First-principles data

## Al4GaN2P3(100) surface in I-4m2, tetragonal, t_film = 7.2 Å
DFT-r2SCAN results
E_vac − E_CBM: 4.0 eV

## Rb2LiCrBr6 in P-3m1, (10-10) surface, 12.6 Å film
r²SCAN+rVV10 results
E_vac − E_CBM: 3.8 eV